{"compound": "gaseous ScCl2(NEt2)", "system": "name: dichloro(diethylamido)scandium", "method": "binary-encounter-Bethe (BEB) theory on Hartree-Fock orbitals with an ωB97M-V threshold", "remark": "not checked against measurements", "electron-impact ionization rate coefficient (Maxwellian electrons, kT = 2 eV) [m³/s]": 5.3e-16, "electron-impact ionization rate coefficient (Maxwellian electrons, kT = 3 eV) [m³/s]": 4.2e-15, "electron-impact ionization rate coefficient (Maxwellian electrons, kT = 5 eV) [m³/s]": 2.8e-14, "electron-impact ionization rate coefficient (Maxwellian electrons, kT = 10 eV) [m³/s]": 1.5e-13}
{"compound": "polar orthorhombic (Pca21) ZrO2 with Sc on 3.12% of the cation sites and V on 3.12% of the cation sites", "system": "stress-free, one quasi-random Zr30ScVO64 cell, uniform polarization reversal with oxygen crossing the cation planes, through Pbcm", "method": "DFT-r2SCAN", "remark": "not checked against measurements", "switching barrier [meV per formula unit]": 140.3, "energy of the reversed state relative to the start, with the dopants left in place [meV per formula unit]": -1.1, "spontaneous polarization (half the charge switched along c) [μC/cm²]": 73.1}
{"compound": "a-GaZnO (Ga:Zn = 1:1)", "system": "Zn atom (bonded to 4 O at 1.92 to 2.22 Å) (the higher in coupling of 2 such), sample 5, generated by quenching, no defect introduced", "method": "r2SCAN with semicore states", "remark": "such values missed their lab check; a learned potential made the glass", "quadrupole coupling C_Q of ⁶⁷Zn [MHz]": 30.3}
{"compound": "CaF2", "space_group": "Fm-3m", "system": "complex of O replacing F and Y replacing Ca, most stable configuration of each charge state", "method": "DFT-r2SCAN", "remark": "not checked against measurements", "transition level above valence band (+1/0) [eV]": 2.04, "pressure coefficient of the transition level's height above the valence band (+1/0) [meV/GPa]": -11, "pressure coefficient of the transition level's depth below the conduction band (+1/0) [meV/GPa]": 78}
{"compound": "BN", "space_group": "F-43m", "system": "interstitial H next to interstitial H, charge 0, C3v symmetry, local vibrational mode: the 2nd highest of 3, mainly a stretch of B-H", "method": "PBEsol at r2SCAN's lattice", "harmonic wavenumber [cm-1]": 3124}
{"compound": "silicon on the hafnium site near the interface of a-HfO2 on a-In3GaZn2O8", "system": "2.5 Å from interface 1 in a-HfO2, coordinated by 8 O", "method": "DFT-r2SCAN", "remark": "one site in one model; shallow levels aren't counted", "stable charge with the Fermi level at the VBM of amorphous In3GaZn2O8 [e]": 2, "stable charge with the Fermi level at the CBM of amorphous In3GaZn2O8 [e]": 0.00}
{"compound": "monoclinic ZrO2", "system": "complex of Cl replacing O and Hf replacing Zr, charge 0, spin 1/2, on the O site with 3 Zr at a mean 2.09 Å, about C1 symmetry, nucleus: Zr with 6 O at 2.10 to 2.27 Å and 1 Cl at 2.44 Å, with the most spin", "method": "PBEsol on HSE06 geometries", "remark": "hardly checked against measurements for such a metal; much of the isotropic part may be the PAW potential's error; the isotropic part is numerically unsure by about 3 MHz; the orbital term is left out, and may be large; the isotropic part lacks core polarization", "isotropic ⁹¹Zr hyperfine coupling a [MHz]": 35.7}
{"compound": "NbAl3", "space_group": "I4/mmm", "system": "B trapped at a vacancy of Al, the lowest of the inequivalent Al sites", "method": "RPBE on rescaled r2SCAN geometries", "remark": "not checked against measurements", "log10 of the vacancies per host atom needed to trap half of the B (100 °C)": -25.7, "log10 of the vacancies per host atom needed to trap half of the B (400 °C)": -15.0, "log10 of the vacancies per host atom needed to trap half of the B (800 °C)": -10.0}
{"compound": "the transition state of the gas-phase ligand exchange Pt(CH2CHCH2)2 + BH3 → PtH(CH2CHCH2) + BH2CH2CHCH2", "system": "singlet path, step 1 of 2", "method": "ωB97X-D3(BJ)", "magnitude of the imaginary frequency [cm-1]": 206, "Pt-B distance (additional bond between the two reactants) [Å]": 2.44, "Pt-B Mayer bond order (additional bond between the two reactants)": 0.20, "total Hirshfeld charge on the first reactant's atoms [e]": 0.32}
{"compound": "Mo-N bond breaking by aqueous HCl etchant on surface-oxidized Mo nitride (surface cluster model MoO2(OH)-NHMoO2OH)", "system": "3 additional explicit water molecules, 1 M preassociated etchant, incoming ligand binds to the metal first", "method": "B3LYP-D4/C-PCM", "remark": "this method missed its lab check; the metal has fewer neighbors than in many solids, so may react far more easily than its film; the metal may hold too few waters; ωB97M-V's barriers on metals are below measured ones; forms with a further bridge, which can be much lower, were left out", "Gibbs energy rise at 25 °C (between the two points that set ωB97M-V's barrier) [kJ/mol]": -0.1}
{"compound": "regular O atom (as a self-trapping site) near the interface of amorphous HfO2 on amorphous InGaZn4O7", "system": "3.6 Å from interface 2 in a-HfO2, coordinated by 3 Hf", "method": "DFT-HSE06", "remark": "one site in one model; this method missed its lab check", "isotropic O-17 hyperfine coupling of the atom with the most spin (charge state +1) [MHz]": -51.2}
{"compound": "bilayer of GaSe-type Ga2SSe (S-Ga-Ga-Se from the bottom) on SnS2 in AbC AbbA stacking", "system": "stacking order: bottom → top, anions: uppercase, in-plane lattices: strained to match", "method": "optB86b-vdW", "remark": "not checked against measurements", "electrostatic potential step (vacuum above minus below) [mV]": 312.5, "interlayer shear mode of rigid layers [cm-1]": 18.2, "interlayer breathing mode of rigid layers [cm-1]": 29.5}
{"compound": "HfZrO4", "space_group": "Pc", "system": "La on Zr's site next to N on O's site, polar orthorhombic phase, Hf and Zr in alternate (001) planes, charge +1, spin 1/2, on the O site with 2 Hf and 2 Zr at a mean 2.19 Å, about C1 symmetry, nucleus: N with 1 O at 1.35 Å, 1 Hf at 2.14 Å, 1 Zr at 2.17 Å and 1 La at 2.67 Å, part of the defect and with the most spin", "method": "DFT-HSE06", "net p spin on the atom (in its PAW sphere) [electrons]": 0.451}
{"compound": "Ia-3 phase of In2O3 with germanium incorporated at 1.56% of its indium sites (4.8×10²⁰ dopants per cm³)", "system": "neutral impurity under periodic boundary conditions, site surrounded by 6 O, site-symmetry group -3, cell held at the undoped r2SCAN lattice, without spin-orbit coupling", "method": "DFT-r2SCAN", "remark": "not checked against measurements; another form is close in energy, and other methods may prefer it", "Fermi level above the conduction band edge (undoped host with as many electrons in jellium) [eV]": 0.846}
{"compound": "cubic Y2O3", "space_group": "Ia-3", "system": "complex of F replacing O and N replacing O, charge +1, spin 1/2, about C1 symmetry, nucleus: O with 4 Y at 2.26 to 2.30 Å, 2.95 Å from the atom with the most spin", "method": "r2SCAN on HSE06 geometries", "quadrupole coupling eQVzz/h of ¹⁷O [MHz]": -0.67, "net spin on the atom (in its Voronoi cell) [electrons]": 0.025}
{"compound": "amorphous Al2SiO5", "system": "reaction Al-O + HCl → Al-Cl + H-O of one molecule with one Al-O bond, at one 1.7 Å bond picked for a low transition state and for a low product, with the attacked Al bonded to 4 O, and the leaving O to 2 Al at an angle of 126° to the bond", "method": "r2SCAN+rVV10", "remark": "a learned potential made the glass; other bonds change too; the molecule falls apart with no barrier; the attacked bond doesn't fully break", "zero-point correction to the reaction energy (from the free gas and the empty glass) [eV]": 0.17}